NbO₁₀V₃ (P4̄m2, tetragonal) by r²SCAN+SOC => intrinsic Seebeck coefficient at 900 K with DOS scattering -241 μV/K
CH₅B₉Br₅Cs (P4/nmm, tetragonal) by r²SCAN+rVV10 (remark: without LO-TO splitting) => highest optical phonon frequency at Γ 3253 1/cm
SrLaAuTeSe2 (Cmcm) by r²SCAN+rVV10 (remark: has imaginary modes) => maximum imaginary frequency in the phonon spectrum (given as negative) -18 1/cm, max. phonon frequency 189 1/cm, highest LO phonon frequency at Γ 189 1/cm
Se₅Ti (Cmcm, orthorhombic), at a temperature of 300 K by r²SCAN+rVV10 => median phonon group velocity (heat-carrying modes, κ_max direction) 1.7 km/s, median lifetime of phonons carrying heat along the best-conducting direction 8.2 ps
CH3LiO3 (Pna21) by r²SCAN+rVV10 and r²SCAN => strongest infrared line wavenumber 3158 1/cm, highest infrared intensity among the vibrational modes 1607 km/mol, sum of IR intensities 5954 km/mol, max. polar LO freq. 3494 1/cm
La2Sn5 (Cmmm), Sn 3d core level, reference: white tin, in space group 141 by r²SCAN => binding energy relative to the Fermi level 484.76 eV, core-level ΔEb -0.14 eV, initial-state contribution to the binding energy shift -0.16 eV, final-state contribution to the CLS 0.02 eV
CaF₁₂Sb₂ (P1̄, triclinic), n-type carriers by HSE06+SOC => thermopower S with 1e+18 carriers/cm³ at 300 K -470 μV/K, thermopower S with 1e+19 carriers/cm³ at 300 K -276 μV/K, thermopower S with 1e+20 carriers/cm³ at 300 K -108 μV/K, thermopower S with 1e+21 carriers/cm³ at 300 K -24 μV/K
AgAl₂CuO₄ (P6̄m2, hexagonal) by r²SCAN => max. polar LO freq. 855 1/cm
PPdSm (P6₃/mmc, hexagonal) by r²SCAN => volume per atom 19.6 Å³/atom
AgAsIn₂S₂ (I4̄m2, tetragonal), positive charge carriers (holes) by r²SCAN+SOC (remark: The undoped crystal's own electrons and holes change the coefficient by 10 μV/K or more up to 10¹⁹ per cm³ at 600 K and up to 10²⁰ at 900 K, and the second set's often at heavier doping and lower temperature too. Those values, of which some even have their sign reversed, hang on the gap, and on giving electrons and holes the same relaxation time. r2SCAN usually makes a gap too narrow. HSE06 gives these bands a gap of 0.77 eV) => (S²σ/τ)_max at T = 300 K 10 ×10¹⁰ W/(m K² s), (S²σ/τ)_max at T = 600 K 29 ×10¹⁰ W/(m K² s), (S²σ/τ)_max at T = 900 K 48 ×10¹⁰ W/(m K² s)
CdSnAsP (R3m), at 600 K by r²SCAN+rVV10 => third-order force as a percentage of the second-order force for classical thermal displacements 26, percentage contribution of four-phonon processes to the scattering of heat-carrying phonons 36, coherence contribution to lattice thermal conductivity in percent 2
Ga₅P₃Se₃ (Pmm2, orthorhombic), at a temperature of 300 K by r²SCAN => median group velocity vg of the heat carriers in the most thermally resistive direction 1.6 km/s, τ_median of heat carriers along the axis of smallest κ 61 ps
TlGaI4 (P21/c) by r²SCAN+rVV10 => specific heat capacity at constant volume cV (T = 298 K) 0.187 J g⁻¹ K⁻¹
Na₂Co(SeO₄)₂·2H₂O (P1̄, triclinic) by r²SCAN+U => one-dimensional r.m.s. amplitude of vibration of sodium atoms at 298 K 0.147 Å, one-dimensional r.m.s. amplitude of vibration of cobalt atoms at 298 K 0.096 Å, one-dimensional r.m.s. amplitude of vibration of hydrogen atoms at 298 K 0.164 Å, one-dimensional r.m.s. amplitude of vibration of selenium atoms at 298 K 0.091 Å, one-dimensional r.m.s. amplitude of vibration of oxygen atoms at 298 K 0.118 Å
SrRhRuO6 (P312), at 600 K by r²SCAN => median mean free path Λ of thermal energy carriers 6.3 nm, median vg (heat carriers) 2.6 km/s, thermal-conductivity-weighted median phonon lifetime 2.9 ps
Cs2O2 (Immm) by r²SCAN+rVV10 and r²SCAN => electron Fröhlich coupling constant 2.86, conduction-band polaron binding energy 99 meV, electron polaron effective mass 1.0 m₀, Fröhlich α (holes) 4.85, hole-polaron binding energy Eb 173 meV, polaron-renormalized hole effective mass 6.4 m₀